DFT results

Crystal	Space group	Case	Functional	Remark	Highest optical phonon frequency at Γ [cm^-1]
Ag₃Pt₅	Amm2, no. 38	-	PBEsol	without LO-TO splitting	206
RuNiCu	I4mm, no. 107	-	SevenNet-0 (machine-learned potential)	without LO-TO splitting	239
NiGe	P4/nmm	-4.5% biaxial strain in the (110) plane, other dimensions held	r2SCAN	without LO-TO splitting	370
NbPt₃	P4/mmm, no. 123	-	BEEF-vdW	without LO-TO splitting	218
Ga4BAs5	I-4m2	-	GFN1-xTB (tight binding)	without LO-TO splitting	512
MnRh₂Ga	Fm3̄m, no. 225	-	optPBE-vdW	without LO-TO splitting	226
ordered TiTaSi₀.₂₅Ge₀.₇₅	Amm2, no. 38	(100) biaxial strain, ε = +1.2%	r2SCAN	without LO-TO splitting	353
TaCuPtPd	I4̄m2, no. 119	-	PBEsol	without LO-TO splitting	200